Formula, Space group, Method, Bulk elastic modulus [GPa]
Al2HfTi3C2, P3m1, PET-OMat-S (machine-learned potential), 133
PdSrH4, Immm, LDA, 45
Al6Pt4RhNi, I4/mmm, PET-OMat-S (machine-learned potential), 140
RuZrK2O6, Amm2, PBEsol, 59
CoMn5, P-62m, PBEsol, 312
MgZnSnO4, Imma, PBEsol, 147
Ta2ScLuO8, P2, r²SCAN, 171
magnesium hexafluorotitanate (MgTiF6), Fm-3m, PBEsol, 81
PbBaSO6, P312, LDA, 105
Tl2ZnSiP4, I-42m, B3LYP+SOC, 63
SrAgZnAl2, Imm2, PET-MAD-S 1.6 (machine-learned potential), 55
HfAg2P2, P-3m1, LDA, 130
Hg3STeSe, P21, PET-MAD-S 1.6 (machine-learned potential), 46
Ta4InC2P, P-6m2, HSE06, 213
BePbSSe, R3m, PET-OMAD-S (machine-learned potential), 21
HgCd2MgS4, Amm2, PBEsol, 60
SrGa2S4, I422, PBEsol, 39
SnInHf, Cmcm, PBEsol, 96
Li2KSb, R3m, PBEsol, 18
Mg3Zn4Se7, R3m, PBEsol, 56
AlIn4P2Sb3, R3m, BEEF-vdW, 43
Zr6In2N, Fm-3m, PET-OMAD-S (machine-learned potential), 114
Zn2CuZr, F-43m, PBEsol, 127
Be2RaAsP, Cmcm, PBEsol, 66